Calculated properties

* Au5 Ge1 Pd6 (Immm): r2SCAN optical reflectivity R at 450 nm 53 %, optical reflectivity R at 550 nm 59 %, optical reflectivity R at 633 nm 63 %, optical reflectivity R at 650 nm 63 %
* HfZrSi2 (Amm2): r2SCAN optical reflectivity R at 450 nm 45 %, optical reflectivity R at 550 nm 46 %, optical reflectivity R at 633 nm 51 %, optical reflectivity R at 650 nm 51 %
* Ta5Mo4Pt (P4/mmm): r2SCAN optical reflectivity R at 450 nm 52 %, optical reflectivity R at 550 nm 56 %, optical reflectivity R at 633 nm 60 %, optical reflectivity R at 650 nm 61 %
* Ag1 Ga4 Ir1 Y2 (Amm2): r2SCAN optical reflectivity R at 450 nm 45 %, optical reflectivity R at 550 nm 51 %, optical reflectivity R at 633 nm 51 %, optical reflectivity R at 650 nm 51 %
* TiFeIr2 (P4/mmm): r2SCAN optical reflectivity R at 450 nm 59 %, optical reflectivity R at 550 nm 59 %, optical reflectivity R at 633 nm 56 %, optical reflectivity R at 650 nm 55 %
* Nb14IrGa (Cmmm): r2SCAN optical reflectivity R at 450 nm 55 %, optical reflectivity R at 550 nm 62 %, optical reflectivity R at 633 nm 65 %, optical reflectivity R at 650 nm 66 %
* Al1 La2 Sc1 (P2_1/m): r2SCAN optical reflectivity R at 450 nm 59 %, optical reflectivity R at 550 nm 59 %, optical reflectivity R at 633 nm 59 %, optical reflectivity R at 650 nm 60 %
* Al2 Hf1 Zr1 (P4/mmm): r2SCAN optical reflectivity R at 450 nm 46 %, optical reflectivity R at 550 nm 47 %, optical reflectivity R at 633 nm 50 %, optical reflectivity R at 650 nm 50 %
* dizirconium carbide (R-3m): r2SCAN optical reflectivity R at 450 nm 34 %, optical reflectivity R at 550 nm 43 %, optical reflectivity R at 633 nm 45 %, optical reflectivity R at 650 nm 46 %
* As1 Hf2 Zr1 (Cmcm): r2SCAN optical reflectivity R at 450 nm 47 %, optical reflectivity R at 550 nm 53 %, optical reflectivity R at 633 nm 55 %, optical reflectivity R at 650 nm 55 %
* Mg5 Pt6 Sb1 (Immm): r2SCAN optical reflectivity R at 450 nm 52 %, optical reflectivity R at 550 nm 54 %, optical reflectivity R at 633 nm 58 %, optical reflectivity R at 650 nm 59 %
* Al4 Ni1 Pd1 Sr2 (Amm2): r2SCAN optical reflectivity R at 450 nm 42 %, optical reflectivity R at 550 nm 41 %, optical reflectivity R at 633 nm 51 %, optical reflectivity R at 650 nm 53 %
* Ir2 La4 Te1 (R-3m): r2SCAN+rVV10 optical reflectivity R at 450 nm 40 %, optical reflectivity R at 550 nm 30 %, optical reflectivity R at 633 nm 34 %, optical reflectivity R at 650 nm 37 %
* Au1 Ca1 Cu1 Si2 (I-4m2): r2SCAN optical reflectivity R at 450 nm 41 %, optical reflectivity R at 550 nm 37 %, optical reflectivity R at 633 nm 36 %, optical reflectivity R at 650 nm 38 %
* Mg4Pd2Cu (R-3m): r2SCAN optical reflectivity R at 450 nm 59 %, optical reflectivity R at 550 nm 77 %, optical reflectivity R at 633 nm 83 %, optical reflectivity R at 650 nm 83 %
* CrFe4Pt (F-43m): r2SCAN optical reflectivity R at 450 nm 57 %, optical reflectivity R at 550 nm 54 %, optical reflectivity R at 633 nm 57 %, optical reflectivity R at 650 nm 58 %